First-principles data

SrAu4Sn (F-43m), neutral Au-on-Sn antisite, 24-atom cell, from the pure elements by MACE-MPA-0 (machine-learned potential) -> defect formation energy -0.1 eV
Si5GeSn4 (Imm2) by GW (G0W0 from r2SCAN) -> computed widest gap near the Fermi level 0.468 eV, computed gap between filled and empty levels 0.468 eV
Ta2NbC3 (Cmcm), (001) surface, 6.7 Å film by GGA-PBEsol -> work function 3.6 eV
MnRu2As (P4/mmm, No. 123), neutral H_i defect, 32-atom cell by GGA-PBEsol -> density of states within about 0.4 eV of the Fermi level 0.630 states/eV per atom, spin polarisation near the Fermi level 42.72 %, net spin moment of the cell 30.17 μB
CaLa2Ir (R3m, No. 160), Zr_La defect (site 1 of 2), 1 in 14 by GGA-PBEsol -> density of states within about 0.4 eV of the Fermi level 1.046 states/eV per atom
InGa3Sc2N6 (R3, No. 146) by LAK (remark: doubtful: it includes the strain energy of another functional's geometry) -> energy of formation -0.9 eV/atom
TiVO4, (110) film, about 14 Å thick ({112} on the underlying tetragonal axes), with Se for the outermost O by HSE -> largest spin moment on one atom 1.098 μB
ordered Ge0.75Si0.25 (P2_1/m, No. 11), (001) slab, 13.0 Å film, hydrogen-capped by r2SCAN+rVV10 (remark: doubtful: it includes the strain energy of another functional's geometry) -> surface energy relative to the bulk and H2 molecules 0.422 J/m²